DFT results

Calculations on outward diffusion of F at the Al-terminated Al3Ti(110) surface (the most weakly bound atom of an adsorbed layer of 5.7 F atoms/nm² (4 per cell), with the others left on the surface, from its most stable site up to 2.15 Å deep to that on the surface) with BEEF-vdW + harmonic transition-state theory on rescaled rev-vdW-DF2 geometries and vibrations (remark: not checked against measurements; a lower route may have been missed) yield a log10 of the rate constant in s⁻¹ (200 °C) of 0.1, a log10 of the rate constant in s⁻¹ (300 °C) of 2.3 and a log10 of the rate constant in s⁻¹ (400 °C) of 3.8.

Calculations on the reaction Si-O + H2S → Si-SH + H-O of one molecule with one Si-O bond in Si32P4O74 model of phosphosilicate glass with one phosphorus atom per eight silicon atoms (one typical bond, r = 1.62 Å, θ(Si–O–Si) = 141°, nearest neighbors of attacked Si: 4 O, of leaving O: 2 Si) with transition-state theory on r²SCAN+rVV10 (remark: not checked against measurements; the glass is a bond-switching model; other bonds change too; may be several orders of magnitude too high; no tunnelling or back reaction) yield a log10 of the rate constant in s⁻¹ (once the molecule is beside the bond, 25 °C) of -18.1 and a log10 of the rate per bond in s⁻¹ (in equilibrium with the gas at 1 bar, 25 °C) of -35.4.

With rev-vdW-DF2 + harmonic transition-state theory, we obtain for N migration (inward) at ScSi(010) (Sc termination) (a, b, c with c < a < b, 10.3 atoms of N per nm² adsorbed (6 per cell), weakest-bound atom's move from its most favourable surface site to its most favourable site at most 2.15 Å below the surface, the others remaining on the surface) (remark: not checked against measurements) a log10 of the rate constant in s⁻¹ (200 °C) of -5.1, a log10 of the rate constant in s⁻¹ (300 °C) of -2.0 and a log10 of the rate constant in s⁻¹ (400 °C) of 0.3.

Calculations on outward chlorine transport at the (100)-oriented copper surface (1.7 Cl atoms/nm² coverage, out of the favoured site 2.15 to 4.3 Å below the surface into the favoured surface site) with RPBE + harmonic transition-state theory on rescaled rev-vdW-DF2 geometries and vibrations (remark: not checked against measurements; metastable, as a structure with a displaced host atom lies over 1 eV lower; a lower route may have been missed; the saddle leads to a state with a displaced host atom) yield a log10 of the rate constant in s⁻¹ (200 °C) of 12.0, a log10 of the rate constant in s⁻¹ (300 °C) of 12.1 and a log10 of the rate constant in s⁻¹ (400 °C) of 12.2.

With transition-state theory on ωB97M(2)//PBE0-D3(BJ) with Lindemann falloff, we obtain for the gas-phase reaction Al(CH3)Br2 → AlBr + CH3Br (remark: the same calculation in ωB97M-V missed its lab check on main-group rates; the program warned about an electronic state) a log10 of the rate constant in s⁻¹ (300 °C, in 100 Pa of N2) of -25.0.

With transition-state theory on r²SCAN+rVV10, we obtain for the reaction Si-O + H2 → Si-H + H-O of one molecule with one Si-O bond in amorphous MgSiO3 (at one 1.73 Å bond picked as typical, with the attacked Si bonded to 4 O, and the leaving O to 2 Si and 1 Mg at angles of 94° and 158° to the bond) (remark: not checked against measurements; a learned potential made the glass; other bonds change too; may be several orders of magnitude too high; the search is unsure in glasses with a metal; rough, as the saddle's unstable mode wasn't resolved; a higher saddle may lie on the way; no tunnelling or back reaction) a log10 of the rate constant in s⁻¹ (once the molecule is beside the bond, 25 °C) of -12.4 and a log10 of the rate per bond in s⁻¹ (in equilibrium with the gas at 1 bar, 25 °C) of -39.1.

Calculations on near-surface diffusion of N deeper into Ni/Si-terminated NiSi(010) (axes b < a < c, the most weakly bound atom of an adsorbed layer of 10.4 N atoms/nm² (6 per cell), with the others left on the surface, from its most stable site on the surface to that up to 2.15 Å deep) with rev-vdW-DF2 + harmonic transition-state theory (remark: not checked against measurements; a lower route may have been missed; the saddle leads to a state with a displaced host atom) yield a log10 of the rate constant in s⁻¹ (200 °C) of -2.5, a log10 of the rate constant in s⁻¹ (300 °C) of 0.2 and a log10 of the rate constant in s⁻¹ (400 °C) of 2.1.

Calculations on outdiffusion of atomic nitrogen at the aluminum/rhodium-terminated RhAl(110) surface (absorbed N (up to 2.15 Å deep) to adsorbed, each in its lowest-energy site, 1.3 atoms/nm²) with rev-vdW-DF2 + harmonic transition-state theory (remark: not checked against measurements) yield a log10 of the rate constant in s⁻¹ (200 °C) of 10.0, a log10 of the rate constant in s⁻¹ (300 °C) of 10.5 and a log10 of the rate constant in s⁻¹ (400 °C) of 10.9.

Calculations on the reaction Hf-N + H2 → Hf-H + H-N of one molecule with one Hf-N bond in amorphous Hf2Si2O5N2 (at one 2.41 Å bond picked as typical, with the attacked Hf bonded to 5 O and 3 N, and the leaving N to 2 Si and 2 Hf at angles of 90°, 97° and 129° to the bond) with transition-state theory on r²SCAN+rVV10 (remark: not checked against measurements; a learned potential made the glass; other bonds change too; the search is unsure in glasses with a metal; rough, as the saddle's unstable mode wasn't resolved; the attacked bond doesn't fully break; the product is barely a minimum; no tunnelling or back reaction) yield a log10 of the rate constant in s⁻¹ (once the molecule is beside the bond, 400 °C) of -2.2, a log10 of the rate per bond in s⁻¹ (in equilibrium with the gas at 1 bar, 400 °C) of -12.6, a log10 of the rate constant in s⁻¹ (once the molecule is beside the bond, 900 °C) of 3.8 and a log10 of the rate per bond in s⁻¹ (in equilibrium with the gas at 1 bar, 900 °C) of -4.8.

With rev-vdW-DF2 + harmonic transition-state theory, we obtain for H migration toward the Si-terminated (011) face of PtSi from below (axes b < a < c, the most weakly bound atom of an adsorbed layer of 10.1 H atoms/nm² (8 per cell), with the others left on the surface, from its most stable site up to 2.37 Å deep to that on the surface, no tunneling) (remark: not checked against measurements) a log10 of the rate constant in s⁻¹ (200 °C) of 10.4, a log10 of the rate constant in s⁻¹ (300 °C) of 10.8 and a log10 of the rate constant in s⁻¹ (400 °C) of 11.1.

With transition-state theory on r²SCAN+rVV10, we obtain for the reaction Ge-O + HBr → Ge-Br + H-O of one molecule with one Ge-O bond in GeO2 glass (one typical bond, r = 1.75 Å, θ(Ge–O–Ge) = 135°, nearest neighbors of attacked Ge: 4 O, of leaving O: 2 Ge) (remark: not checked against measurements; a learned potential made the glass; other bonds change too; may be several orders of magnitude too high; the highest of 2 saddles; rough, as the saddle's unstable mode wasn't resolved; the attacked bond doesn't fully break; no tunnelling or back reaction) a log10 of the rate constant in s⁻¹ (once the molecule is beside the bond, 25 °C) of -7.7 and a log10 of the rate per bond in s⁻¹ (in equilibrium with the gas at 1 bar, 25 °C) of -7.8.

With BEEF-vdW + harmonic transition-state theory on rescaled rev-vdW-DF2 geometries and vibrations, we obtain for outward nitrogen transport at the (100)-oriented rhodium surface (weakest-bound of 6 N adatoms per supercell (10.4 atoms/nm²), from its preferred site 2.15 to 4.3 Å below the surface to its preferred subsurface site in the top 2.15 Å, others still adsorbed) (remark: not checked against measurements; a whole plane shifted sideways, so it may depend on the slab's size) a log10 of the rate constant in s⁻¹ (200 °C) of 5.6, a log10 of the rate constant in s⁻¹ (300 °C) of 6.9 and a log10 of the rate constant in s⁻¹ (400 °C) of 7.8.

Calculations on oxygen ingress at the stepped (211) face of iridium (initial state: most stable surface site, final state: most stable subsurface site down to 2.15 Å, moving atom: the most weakly adsorbed of 11 O per cell (15.1 nm⁻²), others remain adsorbed) with BEEF-vdW + harmonic transition-state theory on rescaled rev-vdW-DF2 geometries and vibrations (remark: not checked against measurements) yield a log10 of the rate constant in s⁻¹ (200 °C) of -10.5, a log10 of the rate constant in s⁻¹ (300 °C) of -6.4 and a log10 of the rate constant in s⁻¹ (400 °C) of -3.6.

Calculations on near-surface diffusion of N deeper into Al/Ni-terminated NiAl(110) (initial state: most stable surface site, final state: most stable subsurface site down to 2.15 Å, moving atom: the most weakly adsorbed of 4 N per cell (5.7 nm⁻²), others remain adsorbed) with RPBE + harmonic transition-state theory on rescaled rev-vdW-DF2 geometries and vibrations (remark: not checked against measurements) yield a log10 of the rate constant in s⁻¹ (200 °C) of -3.7, a log10 of the rate constant in s⁻¹ (300 °C) of -0.8 and a log10 of the rate constant in s⁻¹ (400 °C) of 1.3.

Calculations on phosphorus ingress at the stepped (10-15) face of ruthenium (1.0 P atoms/nm² coverage, out of the favoured surface site into the favoured site 2.15 to 4.3 Å below the surface) with r²SCAN+rVV10 + harmonic transition-state theory on rescaled rev-vdW-DF2 geometries and vibrations (remark: not checked against measurements; a lower route may have been missed) yield a log10 of the rate constant in s⁻¹ (200 °C) of -57.4, a log10 of the rate constant in s⁻¹ (300 °C) of -45.3 and a log10 of the rate constant in s⁻¹ (400 °C) of -36.7.

Calculations on inward diffusion of nitrogen at the Al-terminated (110) face of γ-TiAl (indices of the four-atom cell, 1.5 N atoms/nm², from its most stable site up to 2.15 Å deep to that 2.15 to 5 Å deep) with r²SCAN+rVV10 + harmonic transition-state theory on rescaled rev-vdW-DF2 geometries and vibrations (remark: not checked against measurements; the slab may have a lower magnetic state) yield a log10 of the rate constant in s⁻¹ (200 °C) of -14.2, a log10 of the rate constant in s⁻¹ (300 °C) of -9.4 and a log10 of the rate constant in s⁻¹ (400 °C) of -6.1.

Calculations on the reaction Ge-Se + H2O → Ge-OH + H-Se of one molecule with one Ge-Se bond in GeSe2 glass (at one 2.4 Å bond picked for a low product, with the attacked Ge bonded to 4 Se, and the leaving Se to 1 Se and 1 Ge at an angle of 108° to the bond) with transition-state theory on r²SCAN+rVV10 (remark: not checked against measurements; a learned potential made the glass; may be several orders of magnitude too high; a higher saddle may lie on the way; no tunnelling or back reaction) yield a log10 of the rate constant in s⁻¹ (once the molecule is beside the bond, 25 °C) of -4.3 and a log10 of the rate per bond in s⁻¹ (in equilibrium with the gas at 1 bar, 25 °C) of -8.8.

With transition-state theory on r²SCAN+rVV10, we obtain for the reaction S-S + HCl → S-Cl + H-S of one molecule with one S-S bond in GeS2 glass (at one 2.06 Å bond picked for a low product, with the attacked S bonded to 1 S and 1 Ge, and the leaving S to 1 S and 1 Ge at an angle of 114° to the bond) (remark: not checked against measurements; a learned potential made the glass; may be several orders of magnitude too high; no tunnelling or back reaction) a log10 of the rate constant in s⁻¹ (once the molecule is beside the bond, 25 °C) of -23.3 and a log10 of the rate per bond in s⁻¹ (in equilibrium with the gas at 1 bar, 25 °C) of -23.4.